formula, symmetry, system, method, remark, result
gas-phase reaction ZnH2 → Zn + H2, -, -, ωB97M(2)//PBE0-D3(BJ), not checked against measurements, activation enthalpy at 298 K (one step) 338.8 kJ/mol
"dissociation of adsorbed RuO4 into adsorbed RuO3 and O on the Ru-covered, Al-terminated RuAl(100) surface (22.3 Ru nm⁻²)", -, surface cell area 1.07 nm², harmonic transition-state theory on r2SCAN+rVV10//rev-vdW-DF2, "the same calculation in rev-vdW-DF2 missed its lab check on clean surfaces' barriers; the surface itself rearranges; the layer rearranges into a lower form than its reference; the layer is metastable; may be too fast, as any rise to the separated fragments isn't counted", log10 of the reaction probability per collision from the gas (300 °C) 0.0
the aqueous equilibrium [Fe(C6H5O7)(H2O)3] ⇌ [Fe(C6H5O7)(OH)(H2O)2]⁻ + H⁺, -, "ligand, in any protonation state: citrate", PBE0-D3(BJ)/SMD//B3LYP-D4 with 12 explicit outer waters, the same calculation in ωB97M-V/SMD missed its lab check; the method's mean absolute error on like measurements is 2.2 log units, pKa at 25 °C 2.6
amorphous SiO2 surface with an OH density of 4.1 nm⁻², -, "reaction [C2H3O2]* + Hf(MeCp)2Me(OMe) → Me* + [C2H3O2]Hf(MeCp)2(OMe) (Hf(MeCp)2Me(OMe) = methoxo(methyl)bis(methylcyclopentadienyl)hafnium) at a full inhibitor layer of acetic acid (bound by AcOH + OH* → C2H3O2* + H2O; 3.4 per nm²), less one molecule per cell,, 1.45 nm² supercell", r2SCAN+rVV10, not checked against measurements; one patch of a glass that a learned potential made; the slab has a lower form, reaction energy (from the separated reactants to the adsorbed products) -1.48 eV
amorphous oxide with a metal composition of In:Ga:Zn = 4:2:3, -, "In atom (bonded to 5 O and 1 H; to 6 O without the defect; 2.23 Å from the defect) at an O vacancy holding one H (charge -1; as H on metal; the missing O was bonded to 3 In and 1 Zn; nearest metals In at 2.2 Å, In at 2.2 Å, Zn at 2.3 Å, In at 2.3 Å and Ga at 3.2 Å)", LAK on r2SCAN geometries, "such values missed their lab check, which had only other elements; a learned potential made the glass; it may ionize in a larger cell; metals trap two of the electrons, and in HSE06 such forms are almost never as stable as charge +1", quadrupole coupling C_Q of ¹¹⁵In 260 MHz
Al5 W1, P6322, "W_Al, Al site, Wyckoff position 6g", r2SCAN meta-GGA, -, relaxation volume (216-site supercell) 1.6 Å³; distance from the defect atom to the nearest W atom 2.63 Å; displacement of the W defect atom from the center of its site 0.22 Å
gaseous InCl2(dmp)⁻, -, "doublet, anion of: dichloro(3-dimethylaminopropyl)indium", ωB97X-D3(BJ), -, highest Hirshfeld spin population on one Cl atom 0.09; Hirshfeld spin population on the 3-dimethylaminopropyl ligand 0.21
Si–O bond-breaking step in the wet etching of SiO2 (modeled by the Si(OH)2F-OSi(OH)3 cluster) by aqueous HF with acetic acid, -, "extra explicit H2O: 3, etchant: 1 mol/L, preassociated, mechanism: associative, path: alternative to lowest found", PBE0-D3(BJ)/SMD//B3LYP-D4, this method missed its lab check, Gibbs energy barrier at 25 °C (largest rise from the reactants or any minimum reached first) 42.6 kJ/mol
La2Si2O7 (amorphous), -, "reaction La-O + HF → La-F + H-O of one molecule with one La-O bond, for one 2.46 Å bond chosen as representative, with 6 O around the La under attack and 1 Si plus 2 La around the leaving O, at 120° and 132° to the bond", PBE0-D3(BJ) on r2SCAN+rVV10 geometries, a learned potential made the glass; the molecule falls apart with no barrier, calculated gap of the cell at Γ (in the product) 6.79 eV
diamond cubic Si, -, "Ti_i, charge +1, spin 3/2, about Td symmetry, nucleus: Si with 4 Si at 2.36 Å, 8.06 Å from the atom with the most spin, mean of 24 alike", HSE06 hybrid DFT, the isotropic part lacks core polarization, principal ²⁹Si hyperfine value (smallest in size) -1.06 MHz; principal ²⁹Si hyperfine value (middle in size) -1.09 MHz; principal ²⁹Si hyperfine value (largest in size) -1.21 MHz
the gas-phase dissociation BH3(OMe2) → BH2(OMe2) + H, -, -, r2SCAN-D4//ωB97X-D3(BJ), not checked against measurements, bond dissociation energy at 0 K 4.14 eV
"a Si dangling bond (backed by one Ge, one O and one Si) with Sb in place of the Si near the interface of HfO2/SiO2 on Si0.75Ge0.25(001) strained to Si", -, "0.6 Å into the Si0.75Ge0.25 from interface 1, the upper (001) face of Si0.75Ge0.25 against SiO2", HSE06 hybrid DFT, one site in one model, "net spin moment (charge state -1) 1 μB; length of the Sb atom's shortest bond, to Si (charge state -1) 2.548 Å; intrinsic atomic orbital (IAO) charge of the Sb atom (charge state -1) 0.18 e; largest Hirshfeld spin of one atom, on Sb (charge state -1) 0.60 μB"